Computed values

Ga2NpF6 (P-3m1, trigonal) by r2SCAN+rVV10 => shortest Ga–F bond length 2.10 Å, shortest Np–F bond length 2.17 Å